HSEsol run on C15 Ni2Pu (space group Fd-3m) finished: calculated VBM–CBM gap = 0.00 eV